BiZn3Sr3As2H3 (space group R3) (at 5 GPa) was studied in r2SCAN meta-GGA, where its average volume per atom equals 18.2 A^3/atom. Within DFT (PBEsol), Al3BP3Sb (space group P3m1) (at 2 GPa) is found to have a frequency of the lowest Γ-point optical mode (negative values denote imaginary frequencies) of 39.51 cm-1.